Computed values

1. gaseous MoCl3(NCMe), name: (acetonitrile)trichloromolybdenum: ωB97X-D3(BJ) smallest molybdenum–chlorine internuclear separation (central atom to ligand) 2.276 angstrom, longest centre–ligand distance r_max(Mo–Cl) 2.286 angstrom, R_Mo–N 2.184 angstrom, smallest Cl–Mo–Cl valence angle 104 degrees, largest angle subtended at Mo by two Cl atoms 123 degrees, smallest angle subtended at molybdenum by its chlorine and nitrogen neighbours 86 degrees
2. gaseous MoCl4(OMe)⁻, triplet, anion of: tetrachloro(methoxo)molybdenum: ωB97X-D3(BJ) smallest molybdenum–chlorine internuclear separation (central atom to ligand) 2.294 angstrom, longest centre–ligand distance r_max(Mo–Cl) 2.412 angstrom, R_Mo–O 1.849 angstrom, smallest Cl–Mo–Cl valence angle 89 degrees, largest angle subtended at Mo by two Cl atoms 179 degrees, smallest angle subtended at molybdenum by its chlorine and oxygen neighbours 90 degrees
3. gaseous MoCl5(OMe2), name: pentachloro(dimethyl ether)molybdenum: ωB97X-D3(BJ) smallest molybdenum–chlorine internuclear separation (central atom to ligand) 2.217 angstrom, longest centre–ligand distance r_max(Mo–Cl) 2.300 angstrom, R_Mo–O 2.271 angstrom, smallest Cl–Mo–Cl valence angle 89 degrees, largest angle subtended at Mo by two Cl atoms 178 degrees, smallest angle subtended at molybdenum by its chlorine and oxygen neighbours 80 degrees
4. gaseous MoCl5(OtBu): PBE0-D3(BJ) r_min(Mo–Cl), centre to ligand 2.292 angstrom, largest Mo-Cl separation between central Mo and a ligand Cl 2.327 angstrom, Mo-O internuclear separation (center-ligand) 1.775 angstrom, intrinsic atomic orbital (IAO) charge of the central Mo atom 1.40 e, Bader partial charge on the Mo centre 2.46 e
5. gaseous MoCl3I⁻, quartet, anion of: trichloroiodomolybdenum: ωB97X-D3(BJ) smallest molybdenum–chlorine internuclear separation (central atom to ligand) 2.295 angstrom, longest centre–ligand distance r_max(Mo–Cl) 2.360 angstrom, R_Mo–I 2.691 angstrom, smallest Cl–Mo–Cl valence angle 100 degrees, largest angle subtended at Mo by two Cl atoms 115 degrees, smallest angle subtended at molybdenum by its chlorine and iodine neighbours 99 degrees
6. gaseous MoCl6⁺, doublet, rearranged, cation of: molybdenum hexachloride: ωB97X-D3(BJ) shortest Mo–Cl distance 2.168 angstrom
7. gaseous MoCl5(NH2)⁺, doublet, rearranged, cation of: amidopentachloromolybdenum: ωB97X-D3(BJ) shortest Mo–Cl distance 2.185 angstrom, R_Mo–N 1.849 angstrom
8. gaseous MoCl3⁻, quintet, anion of: molybdenum trichloride: ωB97X-D3(BJ) smallest molybdenum–chlorine internuclear separation (central atom to ligand) 2.350 angstrom, longest centre–ligand distance r_max(Mo–Cl) 2.400 angstrom, smallest Cl–Mo–Cl valence angle 102 degrees, largest angle subtended at Mo by two Cl atoms 147 degrees
9. gaseous MoCl5(NHtBu)⁻, doublet, in loosely held pieces, anion of: (tert-butylamido)pentachloromolybdenum: ωB97X-D3(BJ) shortest Mo–Cl distance 2.353 angstrom, R_Mo–N 1.662 angstrom
10. gaseous MoCl5(SMe)⁻, doublet, anion of: pentachloro(methanethiolato)molybdenum: ωB97X-D3(BJ) smallest molybdenum–chlorine internuclear separation (central atom to ligand) 2.320 angstrom, longest centre–ligand distance r_max(Mo–Cl) 2.369 angstrom, R_Mo–S 2.289 angstrom, smallest Cl–Mo–Cl valence angle 85 degrees, largest angle subtended at Mo by two Cl atoms 175 degrees, smallest angle subtended at molybdenum by its chlorine and sulfur neighbours 84 degrees
11. gaseous MoCl4(PMe3)2, name: tetrachlorobis(trimethylphosphine)molybdenum: ωB97X-D3(BJ) smallest molybdenum–chlorine internuclear separation (central atom to ligand) 2.327 angstrom, longest centre–ligand distance r_max(Mo–Cl) 2.340 angstrom, central atom–ligand distance d(Mo–P) 2.511 angstrom, smallest Cl–Mo–Cl valence angle 90 degrees, largest angle subtended at Mo by two Cl atoms 179 degrees, smallest angle subtended at molybdenum by its chlorine and phosphorus neighbours 86 degrees
12. gaseous MoCl5(NHtBu): PBE0-D3(BJ) r_min(Mo–Cl), centre to ligand 2.276 angstrom, largest Mo-Cl separation between central Mo and a ligand Cl 2.341 angstrom, Mo-N internuclear separation (center-ligand) 1.916 angstrom, intrinsic atomic orbital (IAO) charge of the central Mo atom 1.32 e, Bader partial charge on the Mo centre 2.33 e
13. gaseous MoCl4I⁻, triplet, anion of: tetrachloroiodomolybdenum: ωB97X-D3(BJ) smallest molybdenum–chlorine internuclear separation (central atom to ligand) 2.260 angstrom, longest centre–ligand distance r_max(Mo–Cl) 2.375 angstrom, R_Mo–I 2.716 angstrom, smallest Cl–Mo–Cl valence angle 90 degrees, largest angle subtended at Mo by two Cl atoms 120 degrees, smallest angle subtended at molybdenum by its chlorine and iodine neighbours 90 degrees